r²SCAN predicts that Cr substituting for Fe (next to 4 Co, 4 Fe, 2 Ni and 2 Pt) in Fe4CoPtNi2 (Pmm2) (1 in 16) (remark: doubtful: the cells may differ in a second way, such as a distortion that only some of them made, so their differences needn't come from the stated change) has a lattice constant a of 3.509 Å, a lattice constant b of 3.745 Å, a lattice constant c of 7.330 Å, a mean distance from the doped site to its 12 nearest neighbours of 2.583 Å and a change in volume per atom of 0.273 %. r²SCAN+D3(BJ) gives Sb2AsSe2 (C2/m) a lattice constant a of 11.13 Å, a lattice constant b of 4.030 Å and a lattice constant c of 12.96 Å. GGA-PBEsol gives a nickel substitutional on silver in CsAgF3 (C2/m) (1-in-6 replacement) a lattice constant a of 8.837 Å, a lattice constant b of 8.801 Å, a lattice constant c of 4.339 Å, a mean distance from the doped site to its 6 nearest neighbours of 1.859 Å and a change in volume per atom of -2.302 %. r²SCAN gives YAlSn2 (P4/mmm) a lattice constant a of 4.597 Å and a lattice constant c of 4.479 Å. r²SCAN predicts that Cl substituting for F in PtAgF6 (R-3) (1 in 24) has a lattice constant a of 5.134 Å, a lattice constant c of 14.77 Å, a mean distance from the doped site to its nearest neighbour of 2.229 Å and a change in volume per atom of 2.973 %. r²SCAN predicts that Pd3Au2Cu3 (Pmmm) has a lattice constant a of 3.714 Å, a lattice constant b of 3.948 Å and a lattice constant c of 7.833 Å. r²SCAN gives La6PAs5 (C2/m) a lattice constant a of 7.569 Å, a lattice constant b of 13.11 Å, a lattice constant c of 7.568 Å, a density of 5.813 g/cm³, a mean distance to the nearest neighbour of 3.073 Å and a β of the conventional cell of 109.5 °. r²SCAN predicts that Ru substituting for Fe (site 1 of 3) in Fe5Ga3 (Cmmm) (20% Ru) has a lattice constant a of 7.517 Å, a lattice constant c of 3.672 Å, a mean distance from the doped site to its 12 nearest neighbours of 2.634 Å and a change in volume per atom of 3.094 %. r²SCAN predicts that VCr7 (I4/mmm) has a lattice constant a of 4.021 Å, a lattice constant c of 11.40 Å, a density of 7.476 g/cm³, a mean distance to the nearest neighbour of 2.458 Å and a shortest distance between two atoms of 2.453 Å. r²SCAN predicts that SnSTe (I41md) has a lattice constant a of 7.851 Å and a lattice constant c of 11.22 Å. r²SCAN gives a tantalum substitutional on niobium (site 1 of 3) in Nb5WC2N4 (Imm2) (1-in-10 replacement) a lattice constant a of 2.960 Å, a lattice constant b of 17.18 Å, a lattice constant c of 5.131 Å, a mean distance from the doped site to its 6 nearest neighbours of 2.227 Å and a change in volume per atom of -0.053 %. r²SCAN+rVV10 predicts that a selenium substitutional on bromine (site 1 of 3) in MoBr4 (C2/m) (1-in-24 replacement) has a lattice constant a of 12.18 Å, a lattice constant b of 6.937 Å, a lattice constant c of 8.581 Å, a mean distance from the doped site to its 2 nearest neighbours of 2.398 Å and a change in volume per atom of -0.165 %. GGA-PBEsol gives a copper substitutional on palladium (site 2 of 3) in La2Pd4AuSb3 (C222) (1-in-12 replacement) a lattice constant a of 6.339 Å, a lattice constant b of 6.420 Å, a lattice constant c of 10.60 Å, a mean distance from the doped site to its 4 nearest neighbours of 2.620 Å and a change in volume per atom of -0.610 %. r²SCAN predicts that a tin substitutional on silicon in Ti4SiN3 (P63/mmc) (25% Sn doping) has a lattice constant a of 3.009 Å, a lattice constant c of 22.79 Å, a mean distance from the doped site to its 12 nearest neighbours of 2.966 Å and a change in volume per atom of 2.122 %. r²SCAN+D3(BJ) gives Ta4MoS3Se7 (Cm) a lattice constant a of 5.854 Å, a lattice constant b of 3.380 Å and a lattice constant c of 31.69 Å. r²SCAN predicts that a phosphorus substitutional on sulfur in CuAu-ordered CuInS2 (1-in-16 replacement) has a lattice constant a of 3.932 Å, a lattice constant c of 5.496 Å, a mean distance from the doped site to its 4 nearest neighbours of 2.351 Å and a change in volume per atom of 0.153 %.